Calculated properties

Sr2Cu3AgSb4 (P-4m2, no. 115); r2SCAN; Sb 5p orbital occupancy per atom 4.1; occupied Sb 5p band center relative to the Fermi level -3.06 eV
BiMnAlO5 (Pbam, no. 55); r2SCAN+U; Al 3p orbital occupancy per atom 0.6; centroid of the occupied Al 3p PDOS (E_VBM = 0) -4.66 eV; O 2p orbital occupancy per atom 5.0; centroid of the occupied O 2p PDOS (E_VBM = 0) -3.64 eV
Rh3TeBr7 (P3m1, no. 156); r2SCAN+rVV10; Rh 4d orbital occupancy per atom 8.0; centroid of the occupied Rh 4d PDOS (E_VBM = 0) -2.19 eV; Te 5s orbital occupancy per atom 1.8; centroid of the occupied Te 5s PDOS (E_VBM = 0) -11.18 eV; Te 5p orbital occupancy per atom 3.7; centroid of the occupied Te 5p PDOS (E_VBM = 0) -2.82 eV
La2Cu6P3 (P-62m); r2SCAN; La 5d orbital occupancy per atom 2.4; occupied La 5d band center relative to the Fermi level -3.16 eV; La 4f orbital occupancy per atom 0.2; occupied La 4f band center relative to the Fermi level -2.40 eV; Cu 3d orbital occupancy per atom 9.7; occupied Cu 3d band center relative to the Fermi level -3.25 eV
Ti4Mo2In3C3 (C2/c, no. 15); r2SCAN; Ti 3d orbital occupancy per atom 2.8; occupied Ti 3d band center relative to the Fermi level -2.56 eV; Mo 4d orbital occupancy per atom 5.1; occupied Mo 4d band center relative to the Fermi level -3.22 eV; In 5s orbital occupancy per atom 1.1; occupied In 5s band center relative to the Fermi level -5.93 eV
Sr2P7I (P213, no. 198); r2SCAN+rVV10; P 3p orbital occupancy per atom 3.6; I 5p orbital occupancy per atom 5.6; centroid of the occupied I 5p PDOS (E_VBM = 0) -2.22 eV
Sr2PtIrO6 (C2/m, no. 12); r2SCAN; Pt 5d orbital occupancy per atom 8.2; centroid of the occupied Pt 5d PDOS (E_VBM = 0) -2.82 eV; Ir 5d orbital occupancy per atom 6.2; centroid of the occupied Ir 5d PDOS (E_VBM = 0) -5.08 eV; O 2p orbital occupancy per atom 5.0; centroid of the occupied O 2p PDOS (E_VBM = 0) -3.79 eV
Y4MgAu5 (P4/mmm, no. 123); r2SCAN; Y 4d orbital occupancy per atom 2.2; occupied Y 4d band center relative to the Fermi level -2.69 eV; Au 5d orbital occupancy per atom 9.6; occupied Au 5d band center relative to the Fermi level -5.05 eV
La2FePdO6 (C2/m, no. 12); r2SCAN+U; La 5d orbital occupancy per atom 1.1; centroid of the occupied La 5d PDOS (E_VBM = 0) -3.96 eV; La 4f orbital occupancy per atom 0.2; centroid of the occupied La 4f PDOS (E_VBM = 0) -3.10 eV; Fe 3d orbital occupancy per atom 5.7; centroid of the occupied Fe 3d PDOS (E_VBM = 0) -6.46 eV
Y4NBr3Cl2 (C2/m, no. 12); r2SCAN+rVV10; Cl 3p orbital occupancy per atom 5.4; occupied Cl 3p band center relative to the Fermi level -6.13 eV
Zn2Ga3Al2 (Immm, no. 71); r2SCAN; Al 3p orbital occupancy per atom 2.1; occupied Al 3p band center relative to the Fermi level -4.40 eV
aurous sulfide (Pn-3m, no. 224); r2SCAN; Au 5d orbital occupancy per atom 9.6; centroid of the occupied Au 5d PDOS (E_VBM = 0) -2.55 eV; S 3p orbital occupancy per atom 4.6; centroid of the occupied S 3p PDOS (E_VBM = 0) -4.05 eV
ThCu4Si3 (P4/mmm, no. 123); r2SCAN; Th 6d orbital occupancy per atom 3.1; occupied Th 6d band center relative to the Fermi level -3.15 eV; Th 5f orbital occupancy per atom 0.5; occupied Th 5f band center relative to the Fermi level -2.16 eV; Cu 3d orbital occupancy per atom 9.7; occupied Cu 3d band center relative to the Fermi level -3.62 eV
Cs2KCeBr6 (Fm-3m); r2SCAN+U; Cs 5p orbital occupancy per atom 6.0; centroid of the occupied Cs 5p PDOS (E_VBM = 0) -8.48 eV; K 3p orbital occupancy per atom 6.0; centroid of the occupied K 3p PDOS (E_VBM = 0) -13.00 eV; Ce 5d orbital occupancy per atom 1.7; Ce 4f orbital occupancy per atom 1.2
CsLaCoCl6 (C2, no. 5); r2SCAN+U+rVV10; Cs 5p orbital occupancy per atom 6.0; centroid of the occupied Cs 5p PDOS (E_VBM = 0) -5.97 eV; La 5d orbital occupancy per atom 1.5; La 4f orbital occupancy per atom 0.2; centroid of the occupied La 4f PDOS (E_VBM = 0) -0.90 eV; Co 3d orbital occupancy per atom 7.2
ZnInAlTe2Se2 (C2, no. 5); r2SCAN+rVV10; Zn 3d orbital occupancy per atom 10; centroid of the occupied Zn 3d PDOS (E_VBM = 0) -6.92 eV; In 5s orbital occupancy per atom 1.1; centroid of the occupied In 5s PDOS (E_VBM = 0) -6.15 eV; In 5p orbital occupancy per atom 1.7; Al 3p orbital occupancy per atom 1.7
Sc6BiAs2Te3 (C2/m, no. 12); r2SCAN; Sc 3d orbital occupancy per atom 1.9; occupied Sc 3d band center relative to the Fermi level -2.76 eV; Bi 6s orbital occupancy per atom 1.7; occupied Bi 6s band center relative to the Fermi level -11.46 eV; Bi 6p orbital occupancy per atom 4.0; occupied Bi 6p band center relative to the Fermi level -2.88 eV
Ba2MnPuO6 (Fm-3m); r2SCAN+U; Ba 5p orbital occupancy per atom 5.9; centroid of the occupied Ba 5p PDOS (E_VBM = 0) -11.50 eV; Mn 3d orbital occupancy per atom 4.8; centroid of the occupied Mn 3d PDOS (E_VBM = 0) -4.40 eV; Pu 6d orbital occupancy per atom 1.7; centroid of the occupied Pu 6d PDOS (E_VBM = 0) -3.72 eV
Hf3PtAu2Zn3 (P-62m, no. 189); r2SCAN; Zn 3d orbital occupancy per atom 9.9; occupied Zn 3d band center relative to the Fermi level -7.35 eV
Ba5Sr2Mg (Pmc21, no. 26); r2SCAN; Ba 5p orbital occupancy per atom 6.0; occupied Ba 5p band center relative to the Fermi level -14.65 eV
SmPtGa (Pnma); r2SCAN; Ga 4p orbital occupancy per atom 2.2; occupied Ga 4p band center relative to the Fermi level -2.82 eV
Sr5Sn2Bi2 (Cmce, no. 64); r2SCAN+rVV10; Sn 5s orbital occupancy per atom 1.7; occupied Sn 5s band center relative to the Fermi level -6.81 eV; Sn 5p orbital occupancy per atom 3.6; occupied Sn 5p band center relative to the Fermi level -1.41 eV; Bi 6s orbital occupancy per atom 1.8; occupied Bi 6s band center relative to the Fermi level -9.85 eV
HfTa5Nb4 (P4/mmm); r2SCAN; Hf 5d orbital occupancy per atom 3.0; occupied Hf 5d band center relative to the Fermi level -1.56 eV; Ta 5d orbital occupancy per atom 4.0; occupied Ta 5d band center relative to the Fermi level -1.63 eV; Nb 4d orbital occupancy per atom 4.3; occupied Nb 4d band center relative to the Fermi level -1.72 eV
NbMnPd14 (P4/mmm, no. 123); r2SCAN; Nb 4d orbital occupancy per atom 3.8; occupied Nb 4d band center relative to the Fermi level -3.39 eV; Mn 3d orbital occupancy per atom 5.4; occupied Mn 3d band center relative to the Fermi level -2.97 eV; Pd 4d orbital occupancy per atom 9.3; occupied Pd 4d band center relative to the Fermi level -2.69 eV